DFT results

## low-density non-crystalline InGaZnO4 (mass density 5.53 g/cm³), 10 non-hydroxyl O atoms (those within 4 Å of the defect) at interstitial H (charge -1; as a hydroxyl; nearest metals Zn at 2.3 Å, In at 2.5 Å, In at 2.6 Å, In at 3.0 Å and Ga at 3.5 Å)
r2SCAN meta-GGA results
remark: not checked against measurements; a learned potential made the glass; metals trap two of the electrons, and in HSE06 such forms are almost never as stable as charge +1; includes a lasting rearrangement of the glass; without the cell's charged background, about 0.2 eV higher per unit of positive charge
mean initial-state O 1s binding-energy shift (relative to the same atoms without the defect): -0.26 eV